Compound & Space group & Case & Functional & Result \\
\hline
tetragonal Ti$_3$VCo$_4$ & P4/mmm & $\mathrm{Mg_{Ti}}$ (14-fold site), 1 out of 12 & DFT (PBEsol) & unit-cell edge length a 2.922 Å; unit-cell edge length c 11.69 Å; average of the 14 shortest interatomic distances from the doping site 2.741 Å; relative change in volume per atom 0.091 % \\
tetragonal CoPt$_2$ & I4/mmm & - & r2SCAN meta-GGA & cell volume per atom 14.0 A^3/atom \\